Simulation summary

crystal & case & functional & remark & result \\
\hline
isolated system of one neutral neon atom and one neutral bismuth atom & spin-polarized (unrestricted), lowest state found & scalar-relativistic r²SCAN & - & net number of unpaired spins (0.6 Å apart) 1; net number of unpaired spins (0.7 Å apart) 1; net number of unpaired spins (0.8 Å apart) 1; net number of unpaired spins (0.9 Å apart) 1; net number of unpaired spins (1 Å apart) 1; net number of unpaired spins (1.1 Å apart) 1 \\
isolated system of one neutral fluorine atom and one neutral tin atom & spin-polarized (unrestricted), lowest state found & scalar-relativistic CCSD(T) & unlike r2SCAN's & net number of unpaired spins (1 Å apart) 1 \\
an isolated pair of neutral O and K atoms & lowest electronic state found, spin-unrestricted & scalar-relativistic r²SCAN & - & net number of unpaired spins (0.35 Å apart) 1; net number of unpaired spins (0.4 Å apart) 1; net number of unpaired spins (0.45 Å apart) 1; net number of unpaired spins (0.5 Å apart) 1; net number of unpaired spins (0.6 Å apart) 1; net number of unpaired spins (0.7 Å apart) 1 \\
isolated system of one neutral lutetium atom and one neutral thallium atom & spin-polarized (unrestricted), lowest state found & scalar-relativistic PBE0 & unlike r2SCAN's & net number of unpaired spins (0.6 Å apart) 0.00; net number of unpaired spins (0.8 Å apart) 0.00; net number of unpaired spins (1.5 Å apart) 2 \\
isolated system of one neutral titanium atom and one neutral germanium atom & spin-polarized (unrestricted), lowest state found & scalar-relativistic r²SCAN & - & net number of unpaired spins (0.7 Å apart) 2; net number of unpaired spins (0.8 Å apart) 2; net number of unpaired spins (0.9 Å apart) 2; net number of unpaired spins (1 Å apart) 2; net number of unpaired spins (1.1 Å apart) 2; net number of unpaired spins (1.2 Å apart) 2 \\
isolated system of one neutral zirconium atom and one neutral palladium atom & spin-polarized (unrestricted), lowest state found & scalar-relativistic LDA & unlike r2SCAN's & net number of unpaired spins (0.45 Å apart) 2; net number of unpaired spins (0.5 Å apart) 2 \\
isolated system of one neutral carbon atom and one neutral cobalt atom & spin-polarized (unrestricted), lowest state found & scalar-relativistic Hartree-Fock & unlike r2SCAN's & net number of unpaired spins (0.25 Å apart) 3; net number of unpaired spins (0.3 Å apart) 3; net number of unpaired spins (1.2 Å apart) 3; net number of unpaired spins (1.3 Å apart) 3 \\
isolated system of one neutral hydrogen atom and one neutral sulfur atom & spin-polarized (unrestricted), lowest state found & scalar-relativistic r²SCAN & - & net number of unpaired spins (0.05 Å apart) 1; net number of unpaired spins (0.07 Å apart) 1; net number of unpaired spins (0.1 Å apart) 1; net number of unpaired spins (0.125 Å apart) 1; net number of unpaired spins (0.15 Å apart) 1; net number of unpaired spins (0.2 Å apart) 1 \\
an isolated pair of neutral Cr and Ga atoms & lowest electronic state found, spin-unrestricted & scalar-relativistic CCSD(T) & unlike r2SCAN's & net number of unpaired spins (1.6 Å apart) 3 \\
isolated system of one neutral gallium atom and one neutral zirconium atom & spin-polarized (unrestricted), lowest state found & scalar-relativistic MP2 & unlike r2SCAN's & net number of unpaired spins (1 Å apart) 1 \\
isolated system of one neutral zinc atom and one neutral palladium atom & spin-polarized (unrestricted), lowest state found & scalar-relativistic r²SCAN & - & net number of unpaired spins (1.4 Å apart) 0.00; net number of unpaired spins (1.5 Å apart) 0.00; net number of unpaired spins (1.6 Å apart) 0.00; net number of unpaired spins (1.8 Å apart) 0.00; net number of unpaired spins (2 Å apart) 0.00; net number of unpaired spins (2.2 Å apart) 0.00 \\
isolated system of one neutral manganese atom and one neutral platinum atom & spin-polarized (unrestricted), lowest state found & scalar-relativistic r²SCAN & - & net number of unpaired spins (1.3 Å apart) 1; net number of unpaired spins (1.4 Å apart) 5; net number of unpaired spins (1.5 Å apart) 5; net number of unpaired spins (1.6 Å apart) 5; net number of unpaired spins (1.8 Å apart) 5; net number of unpaired spins (2 Å apart) 5 \\
isolated system of one neutral phosphorus atom and one neutral technetium atom & spin-polarized (unrestricted), lowest state found & scalar-relativistic CCSD(T) & unlike r2SCAN's & net number of unpaired spins (0.35 Å apart) 2; net number of unpaired spins (2 Å apart) 2 \\
isolated system of one neutral yttrium atom and one neutral antimony atom & spin-polarized (unrestricted), lowest state found & scalar-relativistic LDA & unlike r2SCAN's & net number of unpaired spins (0.35 Å apart) 2; net number of unpaired spins (0.4 Å apart) 2; net number of unpaired spins (0.45 Å apart) 2; net number of unpaired spins (1.6 Å apart) 0.00 \\
isolated system of one neutral bromine atom and one neutral rhodium atom & spin-polarized (unrestricted), lowest state found & scalar-relativistic ωB97M-V & the basis may hold a barely bound electron too tightly; unlike r2SCAN's & net number of unpaired spins (0.35 Å apart) 2; net number of unpaired spins (0.4 Å apart) 0.00 \\
isolated system of one neutral molybdenum atom and one neutral tellurium atom & spin-polarized (unrestricted), lowest state found & scalar-relativistic r²SCAN & - & net number of unpaired spins (1.8 Å apart) 4; net number of unpaired spins (2 Å apart) 4; net number of unpaired spins (2.2 Å apart) 4 \\